SrCaSe2 [R-3m, rhombohedral] by r2SCAN+rVV10 shifted to the HSE06 gap => refractive index n (λ → ∞) 2.21, electronic contribution to the dielectric constant 4.86, 589 nm refractive index 2.31, birefringence Δn at long wavelengths 0.002, Δn(589 nm) 0.003, Abbe coefficient 16
RbTl2F8 [C2/m, monoclinic] by r2SCAN shifted to the HSE06 gap => refractive index n (λ → ∞) 1.69, electronic contribution to the dielectric constant 2.84, 589 nm refractive index 1.73, birefringence Δn at long wavelengths 0.213, Δn(589 nm) 0.267, Abbe coefficient 16